Calculations on intergranular diffusion of silicon along the Σ3(111)[1-10] symmetrical tilt boundary of bcc molybdenum with RPBE (remark: the same calculation in r2SCAN missed its lab check) yield a migration activation energy Em of interstitial(cy) Si parallel to [1-10] of 1.68 eV and a migration activation energy Em of interstitial(cy) Si parallel to [11-2] of 1.68 eV.